Computed values

| Compound | Theory | Remark | Result |
|---|---|---|---|
| the gas-phase reaction Zr(allyl)(NMe2)3 → Zr(NMe2)3 + allyl | a collision-limit estimate on ωB97M-V//PBE0-D3(BJ) | not checked against measurements | log10 k∞ (s⁻¹), upper bound, 200 °C -11.4; log10 k∞ (s⁻¹), upper bound, 300 °C -6.1; log10 k∞ (s⁻¹), upper bound, 400 °C -2.4 |
| gas-phase reaction NBr2 → NBr + Br | a collision-limit estimate on ωB97M(2)//PBE0-D3(BJ) | not checked against measurements | log10 k∞ (s⁻¹), upper bound, 200 °C -1.0; log10 k∞ (s⁻¹), upper bound, 300 °C 1.9; log10 k∞ (s⁻¹), upper bound, 400 °C 4.0 |
| gas-phase reaction Si(CF3)(OMe)3 → Si(CF3)(OMe)2 + OMe | a collision-limit estimate on PBE0-D3(BJ) | not checked against measurements | log10 k∞ (s⁻¹), upper bound, 200 °C -33.2; log10 k∞ (s⁻¹), upper bound, 300 °C -23.9; log10 k∞ (s⁻¹), upper bound, 400 °C -17.4 |
| the gas-phase reaction MoCl5(PMe3) → MoCl5 + PMe3 | a collision-limit estimate on CCSD(T)//PBE0-D3(BJ) | not checked against measurements | log10 k∞ (s⁻¹), upper bound, 200 °C 2.6; log10 k∞ (s⁻¹), upper bound, 300 °C 5.3; log10 k∞ (s⁻¹), upper bound, 400 °C 7.2 |
| gas-phase reaction [Y(NHMe)3]2 → 2 Y(NHMe)3 | a collision-limit estimate on ωB97M(2)//PBE0-D3(BJ) | not checked against measurements | log10 k∞ (s⁻¹), upper bound, 200 °C -8.6; log10 k∞ (s⁻¹), upper bound, 300 °C -3.7; log10 k∞ (s⁻¹), upper bound, 400 °C -0.3 |
| gas-phase reaction [Zn(CF3)2]2 → 2 Zn(CF3)2 | a collision-limit estimate on PBE0-D3(BJ) | not checked against measurements; the dimer is a loose pair; at the collision or kT/h limit | log10 k∞ (s⁻¹), upper bound, 200 °C 13.0; log10 k∞ (s⁻¹), upper bound, 300 °C 13.1 |
| gas-phase reaction CF2Cl2 → CF2Cl + Cl | a collision-limit estimate on r2SCAN-D4//PBE0-D3(BJ) | not checked against measurements | log10 k∞ (s⁻¹), upper bound, 200 °C -18.1; log10 k∞ (s⁻¹), upper bound, 300 °C -11.9; log10 k∞ (s⁻¹), upper bound, 400 °C -7.5 |
| gas-phase reaction BH2(OMe) → BH2 + OMe | a collision-limit estimate on ωB97M-V//PBE0-D3(BJ) | not checked against measurements | log10 k∞ (s⁻¹), upper bound, 200 °C -46.3; log10 k∞ (s⁻¹), upper bound, 300 °C -35.0; log10 k∞ (s⁻¹), upper bound, 400 °C -27.0 |